Computed values

| Crystal | Space group | Case | Theory | Remark | Energy of the first plasmon for the polarisation of highest conductivity or averaged over polarisations [eV] |
|---|---|---|---|---|---|
| Ta11W5 | No. 6 | - | r2SCAN, for the best-conducting or the mean polarisation | above a zero of ε1 at 1.86 eV that is too damped to count | 23.39 |
| Ho2Hg | No. 139 | - | r2SCAN, for the best-conducting or the mean polarisation | above a zero of ε1 at 1.92 eV that is too damped to count | 12.86 |
| Ti4SiN2 | Cmcm | - | r2SCAN, for the best-conducting or the mean polarisation | above a zero of ε1 at 2.26 eV that is too damped to count | 15.94 |
| CaNiRuB2 | No. 43 | - | r2SCAN, for the best-conducting or the mean polarisation | above a zero of ε1 at 0.40 eV that is too damped to count | 15.03 |
| CaMgNi4 | F-43m | - | r2SCAN, for the best-conducting or the mean polarisation | above a zero of ε1 at 4.28 eV that is too damped to count | 8.76 |
| CaFe2Si2 | No. 139 | - | r2SCAN, for the best-conducting or the mean polarisation | above a zero of ε1 at 0.31 eV that is too damped to count | 16.81 |
| Zr2Fe3Si | No. 194 | - | r2SCAN, for the best-conducting or the mean polarisation | above a zero of ε1 at 0.44 eV that is too damped to count | 18.26 |
| ThGeS | No. 139 | - | r2SCAN+rVV10, for the best-conducting or the mean polarisation | above a zero of ε1 at 1.74 eV that is too damped to count | 17.55 |
| Sc4CoGe8 | No. 25 | - | r2SCAN, for the best-conducting or the mean polarisation | above a zero of ε1 at 1.73 eV that is too damped to count | 16.68 |
| SrNi2Ge | P63/mmc | - | r2SCAN+rVV10, for the best-conducting or the mean polarisation | above a zero of ε1 at 3.83 eV that is too damped to count | 12.47 |
| Sc2TiN3 | I4/mmm | - | r2SCAN, for the best-conducting or the mean polarisation | - | 1.58 |
| Fe13Sn2 | P-1 | - | r2SCAN, for the best-conducting or the mean polarisation | above a zero of ε1 at 6.02 eV that is too damped to count | 15.58 |
| Fe6CoAl | No. 123 | - | r2SCAN, for the best-conducting or the mean polarisation | above a zero of ε1 at 6.36 eV that is too damped to count | 16.74 |
| Sc2Mo | No. 129 | wavelength: 633, thickness: 10 | PBEsol, for the best-conducting or the mean polarisation | - | 11.40 |
| Ca3Zn | No. 63 | - | r2SCAN, for the best-conducting or the mean polarisation | - | 3.90 |
| 1T-moly disulfide | No. 164 | - | r2SCAN, for the best-conducting or the mean polarisation | above a zero of ε1 at 0.75 eV that is too damped to count | 7.92 |
| CaMg2Cu9 | No. 194 | - | r2SCAN, for the best-conducting or the mean polarisation | - | 9.03 |
| AuBe2 | No. 227 | wavelength: 633, thickness: 10 | r2SCAN, for the best-conducting or the mean polarisation | above a zero of ε1 at 2.12 eV that is too damped to count | 18.36 |
| Ta2Cr2C3 | No. 12 | wavelength: 633, thickness: 10 | PBEsol, for the best-conducting or the mean polarisation | above a zero of ε1 at 0.47 eV that is too damped to count | 22.69 |
| HoCoSi2 | No. 63 | - | r2SCAN, for the best-conducting or the mean polarisation | above a zero of ε1 at 2.11 eV that is too damped to count | 17.58 |
| SrNi4Sn2 | I4/mcm | - | r2SCAN+rVV10, for the best-conducting or the mean polarisation | above a zero of ε1 at 1.91 eV that is too damped to count | 13.62 |
| ScTiNi2Sn2 | No. 160 | - | r2SCAN+rVV10, for the best-conducting or the mean polarisation | above a zero of ε1 at 0.79 eV that is too damped to count | 15.02 |
| YCuSn2 | No. 129 | - | r2SCAN, for the best-conducting or the mean polarisation | above a zero of ε1 at 2.59 eV that is too damped to count | 14.08 |
| Ba5Ir6O18 | No. 204 | - | r2SCAN, for the best-conducting or the mean polarisation | above a zero of ε1 at 0.37 eV that is too damped to count | 19.31 |